Simulation summary

When V$_{2}$CuPtPd$_{12}$ (space group No. 139) is calculated with DFT-r2SCAN, the ΔE$_{f}$ is -0.18 eV/atom.

When a (110)-oriented Ni$_{3}$In$_{4}$ surface (space group No. 12) (slab thickness = 7.8 Å) is calculated with r²SCAN+rVV10, the work function Φ is 4.29 eV.

We ran DFT (LDA) on Ag on the Hg site ($\mathrm{Ag_{Hg}}$) (site 2 of 4) in ordered HgS$_{0.125}$Te$_{0.875}$ (space group No. 42) (substituted fraction x = 1/16) (remark: doubtful: it includes the strain energy of another functional's geometry) and found that its energy of substitution is 0.50 eV.

We ran N12 on Sc2Rh5B2Si (space group P4/mbm) and found that its density of states within about 0.4 eV of the Fermi energy is 0.291 states/eV per atom.

When Mg substituting for Pd in B2 PdCu (space group Pm-3m) (1 in 16) is calculated with DFT-HSE06, the density of states within about 0.4 eV of the Fermi energy is 0.217 states/eV per atom.

We ran DFT-PBEsol on Hf on the Ti site ($\mathrm{Hf_{Ti}}$) in ZrTiCu (space group No. 129) (substituted fraction x = 1/8) and found that its density of states within about 0.4 eV of the Fermi energy is 0.771 states/eV per atom.

We ran HISS on a (001) thin film of Au$_{3}$Ag$_{6}$In$_{2}$ (≈10-Å-thick layer with the outermost Ag substituted by Bi, indices in the ordered crystal's lattice basis) (remark: doubtful) and found that its work function Φ is 4.01 eV.

We ran PBEsol+DMFT on the (100) surface of Ti2Al5 (space group C2/m) (5.7 Å film) and found that its largest long-lived d-shell local moment in the paramagnetic state is 0.591 μB, its largest instantaneous d-electron local moment is 1.787 μB and its ratio of the quasiparticle effective mass to the band mass is 1.363.

When a (101)-oriented MgY$_{8}$S$_{4}$ surface (space group No. 87) (slab thickness = 11.0 Å) is calculated with SOGGA (remark: doubtful: it includes the strain energy of another functional's geometry), the surface energy per unit area is 1.29 J m⁻².

When a neutral Sn vacancy ($\mathrm{V_{Sn}}$) in Ag$_{4}$Sn$_{3}$Se$_{8}$ (space group No. 166) (cell size N$_{atoms}$ = 30) is calculated with rev-vdW-DF2, the density of states within about 0.4 eV of the Fermi energy is 0.374 states/eV per atom.

We ran LDA+U on a two-dimensional (2D) nanosheet of MnAs$_{2}$F$_{12}$ (space group No. 2) (1-layer) and found that its valence band maximum below the vacuum level is 8.95 eV.

We ran BEEF-vdW on CuHg$_{2}$GaS$_{4}$ (space group No. 82) and found that its single-crystal elastic constant C33 is 68.36 GPa, its single-crystal elastic constant C44 is 30.21 GPa and its Hill-averaged Poisson ratio is 0.331.

When Mo$_{4}$Rh$_{8}$Co$_{3}$Ni (space group No. 8) is calculated with DFT-r2SCAN, the net magnetic moment μ is 0.29 μ_B/atom.

We ran rMS-RPBEl on a (11$\bar{2}$0)-oriented TaNiCu surface (space group No. 187) (slab thickness = 10.3 Å) (remark: doubtful: it includes the strain energy of another functional's geometry) and found that its surface energy per unit area is 2.55 J m⁻².

We ran DFT-r2SCAN on neutral Cr on the N site ($\mathrm{Cr_{N}}$) in Cr$_{3}$N (space group No. 149) (cell size N$_{atoms}$ = 24) and found that its density of states within about 0.4 eV of the Fermi energy is 0.884 states/eV per atom.

We ran vdW-DF-cx on Cr$_{3}$Rh$_{7}$ (space group No. 12) (remark: not the ground state) and found that its net magnetic moment μ is 0.39 μ_B/atom.